Computed values

| Formula | System | Method | Remark | QCC C_Q for Zn-67 [MHz] |
|---|---|---|---|---|
| underdense amorphous InGaZnO₄ of density 5.53 g/cm³ | Zn atom (bonded to 4 O; 3.50 Å from the defect) at an O vacancy holding one H (charge -1; as H on metal; the missing O was bonded to 2 In and 1 Ga; nearest metals Ga at 2.0 Å, In at 2.6 Å, In at 2.9 Å, Ga at 2.9 Å and Zn at 3.3 Å) | HSE06 on r2SCAN geometries | such values missed their lab check; a learned potential made the glass; metals trap two of the electrons, and in HSE06 such forms are almost never as stable as charge +1; the sign means little, as η is near 1 | 15.0 |